{"formula": "La2YH6F3", "sg": "R-3m", "xc": "PBEsol", "remark": "doubtful", "harmonic mean of the directional hole effective masses [m_e]": 0.283}